We ran HSE06 hybrid DFT on Ta2RhPd [P4/mmm] and found that its θ_D from elastic constants is 321.6 K.
When rhombohedral Sc2SeTe [R-3m] is calculated with HSE06 hybrid DFT, the B_0 is 78 GPa.
We ran HSE06 hybrid DFT on YAgSeS [P3m1] (+1% biaxial strain in the (0001) plane, other dimensions held) and found that its theoretical lowest direct band-gap energy E_dir is 2.630 eV.
We ran DFT (PBEsol) on rhombohedral Sc2N [R-3m] and found that its density of states within about 0.2 eV of the Fermi energy is 0.861 states/eV per atom, its Hill shear modulus is 48.54 GPa, its polycrystalline Young's modulus (Hill) is 125.9 GPa, its direction-averaged Drude plasma frequency is 3.012 eV, its ω_p (basal plane) is 3.474 eV and its free-carrier plasma energy in the c direction is 1.757 eV.
We ran DFT-LDA on monoclinic SrAuO2 [C2/m] and found that its theoretical lowest direct band-gap energy E_dir is 1.704 eV.
We ran DFT (PBEsol) on rhombohedral CsKSe [R-3m] and found that its wavenumber of the lowest-lying optical phonon at the Brillouin zone centre (negative if imaginary) is 38.73 cm^-1, its average high-frequency dielectric constant is 3.558, its isotropically averaged refractive index n(λ → ∞) is 1.886 and its birefringence Δn (n_e − n_o) is -0.019.
We ran HSE12+SOC on tetragonal CaCd2GeSi [I4mm] (same cell size and shape as CaAg2GeSi) and found that its theoretical E_gap is 0.00 eV.
We ran HSE06 hybrid DFT on NbSi3CGe3 [Pmm2] and found that its wavenumber of the lowest-lying optical phonon at the Brillouin zone centre (negative if imaginary) is 78.95 cm^-1.
We ran r2SCAN meta-GGA on CdZn7S5Se3 [P3m1] and found that its hole eff. mass (directional harmonic avg.) is 0.457 m_0.
When tetragonal Cd4HgSeTe4 [I-4m2] is calculated with HISS, the elastic stiffness coefficient c13 is 38.73 GPa, the elastic stiffness coefficient c33 is 57.93 GPa, the elastic stiffness coefficient c44 is 23.05 GPa, the Poisson's ratio (Voigt–Reuss–Hill average) is 0.338, the polycrystalline P-wave velocity is 3.312 km s⁻¹ and the isotropic aggregate V_S is 1.639 km s⁻¹.
When ZrIrRhIn [I-4m2] is calculated with DFT (PBEsol), the B_0 is 202 GPa.
We ran BEEF-vdW on Ru3PtNi2 [P3m1] and found that its theoretical E_gap is 0.00 eV.
When tetragonal CaBeSi2N4 [I-4] is calculated with HSE06 hybrid DFT, the theoretical E_gap is 4.40 eV.
When rhombohedral Mo2Si3C5 [R3m] (+2% biaxial strain parallel to (0001)) is calculated with PET-OMat-S (machine-learned potential), the wavenumber of the lowest-lying optical phonon at the Brillouin zone centre (negative if imaginary) is 57.21 cm^-1.
We ran DFT-LDA on RbVCl6 [C2/m] and found that its formation energy is -1.50 eV/atom.
We ran PET-OMat-S (machine-learned potential) on triclinic CdAlInGeSbAs3 [P1] and found that its B_0 is 50 GPa.
Experiment gives unstrained MoB (β, Cmcm) a band gap of 0 eV (metallic, no gap). We ran DFT (PBEsol) on orthorhombic molybdenum monoboride (+1% biaxial strain parallel to (010)) and found that its theoretical E_gap is 0.00 eV.
When Ag4SiGeO6 [Cm] is calculated with r2SCAN meta-GGA (remark: doubtful: the gap is so narrow that the bands may be crossed or inverted), the theoretical lowest direct band-gap energy E_dir is 0.231 eV.
We ran r2SCAN meta-GGA on monoclinic ZnCd2C3N6 [C2/m] (+2% biaxial strain parallel to (010)) and found that its unit-cell parameter a is 6.086 angstrom, its unit-cell edge length b is 10.14 angstrom, its lattice parameter c is 5.277 angstrom, its ρ is 4.531 g cm⁻³, its mean NN distance is 1.500 angstrom and its shortest bond length from Cd to its first coordination sphere is 2.365 angstrom.
When hexagonal CsIrSe2 [P63/mmc] is calculated with optB88-vdW, the θ_D from elastic constants is 226.6 K.
We ran MACE-MPA-0+D3(BJ) (machine-learned potential) on rhombohedral Mg2Cd5S7 [R3m] and found that its mean atomic volume is 24.4 Å^3/atom.
When LiRuAs [P-62m] is calculated with DFT-LDA, the mean atomic volume is 13.8 Å^3/atom.
When trigonal dilithium hexafluorozirconate is calculated with AM05, the average high-frequency dielectric constant is 2.352, the isotropically averaged refractive index n(λ → ∞) is 1.534 and the birefringence Δn (n_e − n_o) is 0.010.
We ran r2SCAN+rVV10 on ZrTiAu8 [P4/m] and found that its mean atomic volume is 17.2 Å^3/atom.
We ran DFT (PBEsol) on cubic ZnTiF6 (zinc fluorotitanate) [Fm-3m] and found that its theoretical E_gap is 4.42 eV.
We ran DFT (PBEsol) on tetragonal Ni4Se3O [I-42m] (remark: doubtful: it relaxed to a cell whose proportions differ from the given one's by over 8%) and found that its formation energy is -0.24 eV/atom.
When monoclinic wolframite-type cupric tungstate [P2/c] (+2% biaxial strain parallel to (010)) is calculated with HSE06 hybrid DFT (remark: not the ground state; doubtful: two programs disagree under PBEsol), the unit-cell edge length b is 5.423 angstrom, the lattice parameter c is 5.188 angstrom, the mean NN distance is 1.857 angstrom, the shortest bond length from W to its first coordination sphere is 1.764 angstrom, the first-shell W bond distance (max.) is 2.127 angstrom and the relative change in the (010) interplanar spacing is -1.518 %.
We ran PET-OMat-S (machine-learned potential) on trigonal In4Ga2P3As3 [P3m1] (at p = 2 GPa) (remark: without LO-TO splitting) and found that its highest Γ-point phonon frequency is 353 cm^-1.
We ran PET-OMAD-S (machine-learned potential) on tetragonal Na2BaSrP2 [P-4m2] and found that its B_0 is 31 GPa.
When cubic MgZn3Se4 [P-43m] is calculated with DFT-LDA, the hole eff. mass (directional harmonic avg.) is 0.270 m_0 and the mixing enthalpy with respect to F-43m ZnSe and F-43m MgSe is 14.25 meV per atom.
We ran optB88-vdW on monoclinic BaNb2O6 (barium metaniobate) [C2/m] (uniaxial [001] strain of -2.4%) and found that its total energy per atom referenced to zero strain is 4.131 meV per atom and its σ (uniaxial, tension positive) is -3.593 GPa.
When monoclinic KNa2TlBr4 [P2/m] is calculated with DFT (PBEsol), the maximum zone-centre vibrational frequency of the computational cell is 159.2 cm^-1.